Computed values

Task: estimate the DFT (PBEsol) result for CsCl-type thallous bromide.
Answer: highest phonon frequency as q → 0 including the nonanalytic term 108 cm-1 and ω_LO(Γ) 108 cm-1
In experiments on it, the zone-centre LO phonon is 101 cm⁻¹ (infrared reflectivity oscillator fit).

Q: What does HSEsol give for rock-salt NbC [Fm-3m] (remark: the same as without the splitting, since it is a metal in HSEsol)?
A: The highest phonon frequency as q → 0 including the nonanalytic term is 562 cm-1.

Task: estimate the DFT (PBEsol) result for layered lithium cobaltate.
Answer: highest phonon frequency as q → 0 including the nonanalytic term 624 cm-1

Task: estimate the HSEsol result for zinc-blende aluminium phosphide [F4̄3m].
Answer: highest phonon frequency as q → 0 including the nonanalytic term 509 cm-1 and ω_LO(Γ) 509 cm-1
In the lab, it shows a zone-centre LO phonon of 62 meV (300 K).